At the HSE06 level, MoRh intermetallic (#10) (at the lattice parameters of NbRh) shows a calculated band gap of 0.00 eV. In the lab, unstrained MoRh (phase not stated) shows a band gap of 0 eV (a metal, no gap). According to HSEsol, ZrSn2S5Se (#156) (at the lattice parameters of TiSn2S5Se) has a calculated band gap of 0.83 eV.